Crystal  Space group  System  Functional  Remark  Result
ordered PbS₀.₇₅Se₀.₂₅  Pmmm  substitutional arsenic impurity at the selenium site (As(Se)), 1-in-4 replacement  MACE-MPA-0 (machine-learned potential)  doubtful: it includes the strain energy of another functional's geometry  substitutional energy 1.42 eV
ZnHf₂C(112̄0) surface  R3̄m  4.9 Å thick  HSE06 hybrid DFT  -  calculated Eg 0.00 eV